{"formula": "CaMnSi", "sg": "P4/nmm, No. 129", "case": "Si_Mn×, 24-atom cell, chemical potentials of the pure elements", "xc": "r2SCAN+rVV10", "remark": "doubtful: it includes the strain energy of another functional's geometry", "formation enthalpy [eV]": 0.02}